{"compound": "LiLuHf4Zr15O39", "space_group": "P1", "method": "r²SCAN", "density [g/cm³]": 6.76, "energy above competing phases [meV/atom]": 42, "cohesive energy [eV/atom]": 7.44}
{"compound": "ScMnP", "space_group": "P-62m", "method": "r²SCAN", "density [g/cm³]": 4.71, "energy above competing phases [meV/atom]": 24, "cohesive energy [eV/atom]": 4.65, "states at Fermi level [per eV per atom]": 0.32}
{"compound": "UAl2Si", "space_group": "P4/mmm", "method": "r²SCAN", "density [g/cm³]": 7.27, "energy above competing phases [meV/atom]": -6, "cohesive energy [eV/atom]": 4.64, "states at Fermi level [per eV per atom]": 0.53}
{"compound": "Tl3LuIn2Se6", "space_group": "C2/m", "method": "r²SCAN+rVV10", "density [g/cm³]": 7.62, "energy above competing phases [meV/atom]": 35, "cohesive energy [eV/atom]": 3.69}
{"compound": "Lu2YC", "space_group": "P3m1", "method": "r²SCAN+D4", "density [g/cm³]": 7.94, "energy above competing phases [meV/atom]": 20, "states at Fermi level [per eV per atom]": 0.39}
{"compound": "Ti15Sn4TcO40", "space_group": "P-1", "method": "r²SCAN", "density [g/cm³]": 4.94, "energy above competing phases [meV/atom]": 29, "cohesive energy [eV/atom]": 6.31}
{"compound": "Ti3TaN2", "space_group": "Cmcm", "method": "r²SCAN", "density [g/cm³]": 7.76, "energy above competing phases [meV/atom]": 64, "cohesive energy [eV/atom]": 6.60, "states at Fermi level [per eV per atom]": 0.40}
{"compound": "otavite (cadmium(II) carbonate)", "space_group": "R-3c", "method": "r²SCAN", "density [g/cm³]": 4.98, "energy above competing phases [meV/atom]": -183, "cohesive energy [eV/atom]": 4.92, "measured": "density 5.03 g/cm³ (otavite)"}
{"compound": "Ir5Ge3", "space_group": "I4/mcm", "method": "r²SCAN", "density [g/cm³]": 16.32, "energy above competing phases [meV/atom]": 372, "cohesive energy [eV/atom]": 5.79, "states at Fermi level [per eV per atom]": 0.67}
{"compound": "LuMg2O2(BO3)", "space_group": "Pbam", "method": "r²SCAN+rVV10", "density [g/cm³]": 5.48, "energy above competing phases [meV/atom]": 66, "cohesive energy [eV/atom]": 6.34}
{"compound": "Sc3Mg2Zr2Nb4Al9", "space_group": "R3m", "method": "r²SCAN", "density [g/cm³]": 4.49, "energy above competing phases [meV/atom]": 44, "cohesive energy [eV/atom]": 4.63, "states at Fermi level [per eV per atom]": 0.48}
{"compound": "NiIrP", "space_group": "P4/nmm", "method": "r²SCAN", "density [g/cm³]": 11.87, "energy above competing phases [meV/atom]": 26, "cohesive energy [eV/atom]": 5.53, "states at Fermi level [per eV per atom]": 0.35}
{"compound": "AgGa3Te5", "space_group": "P213", "method": "r²SCAN+rVV10", "density [g/cm³]": 5.71, "energy above competing phases [meV/atom]": 139, "cohesive energy [eV/atom]": 2.96}
{"compound": "Hg2GeTe3Se", "space_group": "P-4", "method": "r²SCAN", "density [g/cm³]": 6.92, "energy above competing phases [meV/atom]": 26, "cohesive energy [eV/atom]": 2.19}
{"compound": "NaLa2NS2", "space_group": "P-3m1", "method": "r²SCAN", "density [g/cm³]": 4.61, "energy above competing phases [meV/atom]": 125, "cohesive energy [eV/atom]": 5.12}
{"compound": "SiNCl", "space_group": "Pca21", "method": "r²SCAN+rVV10", "density [g/cm³]": 2.48, "energy above competing phases [meV/atom]": -14, "cohesive energy [eV/atom]": 5.05}